First-principles data

Task: estimate the RPBE//r2SCAN+rVV10 result for the removal of one surface atom as SnBr4(g) on HBr-covered rutile SnO2(110) (7.0 HBr/nm², initially bare) (1.29 nm² cell) (remark: not checked against measurements; a rebuilt layer, which a real surface needn't reach; an upper bound; sensitive to the slab's thickness).
Answer: energy cost of removal at the easiest site found, with any ligands abstracted from the surface -0.68 eV

Task: estimate the RPBE//r2SCAN+rVV10 result for the removal of one surface atom as H2O(g) on rearranged form of bare monoclinic ZrO2(001), after adsorbing 2.8 HBr per nm² (1.07 nm² cell) (remark: not checked against measurements; a rebuilt layer, which a real surface needn't reach; an upper bound).
Answer: energy cost of removal at the easiest site found, with any ligands abstracted from the surface 1.15 eV